First-principles data

ωB97M-V//r2SCAN+rVV10 predicts that MgCp2 adsorbed on fluorinated monoclinic HfO2(001), with 7.6 bridging F per nm² (molecularly adsorbed at 0.95 per nm²) (remark: not checked against measurements; partly dissociated, with a bond stretched by over 18%; one of several forms of this termination; the surface is metastable, as it has a lower form) has an adsorption energy (negative if bound) of -1.72 eV. r2SCAN on HSE06 geometries gives an Al interstitial in alpha-Al2O3 (charge -2, spin 1/2, about C3 symmetry, nucleus: O with 4 Al at 1.85 to 1.94 Å, 1.89 Å from the atom with the most spin, mean of 3 alike) (remark: the state is in doubt) a ¹⁷O CQ of -2.27 MHz and a Voronoi spin population of the atom of 0.053 electrons. B3LYP-D4/C-PCM gives the third transition state in the aqueous cleavage of the In-P bond of InCl2(H2O)-PH2 (a cluster model of InP) by HF (3 further explicit waters, etchant at 1 mol/L, a path on which the metal first binds the new group; at this point: In-P breaks) a d(In–P) for the bond to the leaving group of 3.875 Å and a magnitude of the imaginary frequency ν‡ of 57 cm-1. r2SCAN+rVV10 gives NF3 on clean β-Ga2O3(010) (molecularly adsorbed at 0.73 per nm²) (remark: the surface is metastable, as it has a lower form; at best metastable, as a reacted form is lower in r2SCAN+rVV10) a sum of the net atomic Bader charges over the adsorbate of 0.02 e and a change in vacuum level on adsorption of -0.34 eV. PBEsol + transition-state theory with r2SCAN vibrations gives a single lutetium adatom on the lutetium/silicon-terminated (001) face of CrB-structured LuSi (unreconstructed surface) (remark: the same calculation in r2SCAN missed its lab check on pure metals' adatoms; this ideal face wouldn't be stable in equilibrium) a log10 of the defect diffusion coefficient in cm²/s at 300 °C perpendicular to [100] of -15.9, a decimal logarithm of the thickness-weighted surface mass diffusivity δD in cm³/s at 100 °C, across [100], in the stoichiometric crystal of -51.9, a decimal logarithm of the thickness-weighted surface mass diffusivity δD in cm³/s at 300 °C, across [100], in the stoichiometric crystal of -36.9 and a decimal logarithm of the thickness-weighted surface mass diffusivity δD in cm³/s at 400 °C, across [100], in the stoichiometric crystal of -32.8. r2SCAN+rVV10//rev-vdW-DF2 gives CuCl on Al-terminated θ-CuAl2(001) with 8.2 preadsorbed Cl atoms per nm² (1.46 nm² of surface per periodic cell) (remark: the same calculation in rev-vdW-DF2 missed its lab check on clean surfaces; the surface itself rearranges; an adsorbed state may be short-lived; it may split as it lands) an adsorption energy E_ads (negative = bound) of -2.49 eV and a weakening of adsorption relative to the clean surface (positive if weaker) of 1.16 eV. PBEsol on r2SCAN+rVV10 geometries gives a free-standing ZrO2 slab (parent phase: tetragonal P42/nmc, orientation: (100), cation layers: 8) (indexing cell 3.6 Å × 3.6 Å × 5.2 Å, NH3 uptake of 1 per 37 Å² per side) (remark: not checked against measurements) a total energy of the corresponding bulk phase relative to the bulk m-phase (P21/c) of 78.7 meV per cation. r2SCAN meta-GGA predicts that cubic Ge (#227) (tensile loading in the [211] direction, uniaxial stress state) has an E_strain at tensile strain ε = 15% of 167.7 meV atom⁻¹, an E_strain at tensile strain ε = 17.5% of 215.5 meV atom⁻¹, an E_strain at tensile strain ε = 20% of 264.4 meV atom⁻¹ and an E_strain at tensile strain ε = 22.5% of 312.7 meV atom⁻¹. r2SCAN meta-GGA gives cubic NiAl (#221) (relaxed [111] tensile loading at a fixed hydrostatic pressure of −2 GPa, stress and strain measured from equilibrium at that pressure) (remark: past the first instability in r2SCAN) a volume strain εV in tension at ε = 27.5% of 14.8 % and a volume strain εV in tension at ε = 30% of 15.9 %. r2SCAN+rVV10 predicts that a top Zr atom (originally bonded to already come out onto the surface, 6.4 Å from its site, and has 6 F) carrying 3 H (the surface has 3 F fewer) on fluorinated monoclinic ZrO2(-111) surface at a F coverage of 18.0 nm⁻² (after surface restructuring, in a cell of 1.33 nm²) (remark: includes a rearrangement of the surface; the surface has many rebuilt forms, and lower ones may exist; the surface is metastable, as it has a lower form) has a Zr Bader charge of 2.64 e, a total Bader charge of the ligands of -1.73 e, an outward shift of the Zr atom of -2.89 Å, a bond length from the Zr atom to its nearest bonded surface atom of 2.01 Å and a number of surface bonds retained by the Zr atom of 4. rev-vdW-DF2 gives the reaction 2 MoO2Cl2(g) → Mo(s) + MoCl4(g) + 2 O2(g) (remark: this method missed its lab check, putting depositions too far uphill) an electronic reaction energy ΔEr of 10.25 eV, a Gibbs free energy of reaction at 200 °C and 1 bar partial pressure of each gas of 9.51 eV, a Gibbs free energy of reaction at 300 °C and 1 bar partial pressure of each gas of 9.36 eV and a Gibbs free energy of reaction at 400 °C and 1 bar partial pressure of each gas of 9.21 eV. PBE0-D3(BJ)//ωB97X-D3(BJ) predicts that the gas-phase dissociative electron attachment e⁻ + Ni(MeCp)F → Ni(MeCp) + F⁻ (remark: not checked against measurements) has a thermodynamic threshold energy at 0 K of 2.01 eV. r2SCAN + SOC + Boltzmann transport gives tetragonal LuPd2Si2 (#139) (remark: the same calculation in r2SCAN missed its lab check) an electron mean free path λ along a at 295 K, from the ρλ product and the phonon-limited resistivity of 6.37 nm, a λc at 295 K, electron mean free path from (ρλ)_c/ρph,c of 7.85 nm, a λe along a (current-weighted, T = 295 K) of 7.35 nm and a c-axis electron mean free path at 295 K (current-weighted average) of 8.46 nm. harmonic transition-state theory on rev-vdW-DF2 gives the reaction CF3C(O)2CHC(CF3)O* → hfac* + O* on Ir(211) (hfac: hexafluoroacetylacetonate) (remark: this method missed its lab check on barriers) a lg(k_fwd/s⁻¹) at 200 °C of 3.6, a lg(k_fwd/s⁻¹) at 300 °C of 5.3, a lg(k_fwd/s⁻¹) at 400 °C of 6.5 and a log10 of the reverse reaction rate per site in s⁻¹ at unit coverages and 300 °C of -4.7. r2SCAN meta-GGA predicts that a Ga atom (bonded to 4 O; 3.76 Å from the defect) at an O vacancy (charge 0; the missing O was bonded to 3 In; nearest metals In at 1.9 Å, In at 2.0 Å, In at 2.1 Å, Zn at 2.9 Å and Ga at 3.4 Å) in amorphous InGaZnO4 cooled from the melt at 3 K/ps (remark: not checked against measurements; a learned potential made the glass; with the core hole its sign may differ) has an initial-state chemical shift of the Ga 1s binding energy from its mean in the defect-free film of -0.04 eV and an initial-state contribution to the Ga 1s binding energy shift, referenced to the same atom with no defect present of 0.14 eV. r2SCAN+rVV10//rev-vdW-DF2 predicts that the surface reaction SiCl3CH3_ads → SiCl2CH3_ads + Cl_ads on NiSi(111), Ni/Si termination (remark: the same calculation in rev-vdW-DF2 missed its lab check) has an activation barrier relative to the adsorbed reactant of 0.66 eV and a transition-state energy referenced to the vapour-phase reactant of 0.18 eV.